Computed values

At the r²SCAN level, Ce7Ni3 (P63mc) shows a permittivity at 633 nm (ε1) of -6.1 and a permittivity at 633 nm (ε2) of 22.